* gaseous PdCp(allyl), name: (allyl)(cyclopentadienyl)palladium: binary-encounter-Bethe (BEB) theory on Hartree-Fock orbitals with an ωB97M-V threshold (remark: not checked against measurements; Hartree-Fock's electronic state may differ from DFT's) total electron-impact ionization cross section at 50 eV 22.3 Å², total electron-impact ionization cross section at 70 eV 23.6 Å², total electron-impact ionization cross section at 100 eV 23.1 Å², total electron-impact ionization cross section at 200 eV 18.6 Å², total electron-impact ionization cross section at 500 eV 11.0 Å², total electron-impact ionization cross section at 1000 eV 6.73 Å²
* 4H-carborundum (space group P6_3mc), complex formed by a phosphorus-on-silicon substitution and an interstitial hydrogen atom, on the quasi-cubic site of Si, net spin 0 μB at charge +2 and 1 μB at charge +1, in a metastable form at charge +1: DFT-HSE06 (remark: one charge is never the lowest (negative U); it has rearranged away from the named sites; the pair isn't bound at some charges; such energies were too low in their lab check) vertical photoionization energy (electron release from charge +1) 1.71 eV, vertical emission energy if radiative (hole capture at charge +1) 1.44 eV